First-principles data

## cesium lead iodide (Cmcm, no. 63), temperature: 200
r²SCAN+rVV10 results
lattice thermal conductivity in its best direction at 200 K by the Boltzmann equation in r2SCAN: 0.84 W/(m K)
mean lattice thermal conductivity with one isotope of each element at 200 K by the Boltzmann equation in r2SCAN: 0.68 W/(m K)
share of the heat-carrying phonons' scattering that is by four-phonon collisions at 200 K by the Boltzmann equation in r2SCAN: 11 %
free path beyond which half of the heat is carried at 200 K by the Boltzmann equation in r2SCAN: 6.5 nm
lattice thermal conductivity along a at 200 K by the Boltzmann equation in r2SCAN: 0.76 W/(m K)
lattice thermal conductivity along b at 200 K by the Boltzmann equation in r2SCAN: 0.43 W/(m K)